Within PBE+D3(BJ), the beta-ClCu(11-20) surface (3.7 Å slab) is found to have an electron affinity (EA) of 3.17 eV.

Within DFT (PBEsol), the (11-20) surface of SbBN2 (R3m) (7.2 Å film) (remark: doubtful: the cells may differ in a second way, such as a distortion that only some of them made, so their differences needn't come from the stated change) is found to have an electron affinity (EA) of 3.74 eV.